Calculated properties

Formula, Symmetry, System, Functional, Remark, Transition level above valence band (+2/+1) [eV], Transition level below conduction band (+2/+1) [eV]
InGaZnO₄, P2/m, "vacancy on the O sublattice (V(O)), cation-ordered structure, O site coordinated by 1 Ga + 3 In, average distance 2.15 Å, total magnetic moment 0 μB for q = +2 and 1 μB for q = +1, metastable configuration for q = +1", hybrid DFT (HSE06), one charge is never the lowest (negative U), 2.83, 0.19